2H-MoSe2, Gd dopant on a Mo site / r2SCAN+rVV10 (remark: this charge state isn't settled) / Q_Bader(Gd), q = 0: 1.57 e / Q_Bader(Gd), q = -1: 1.55 e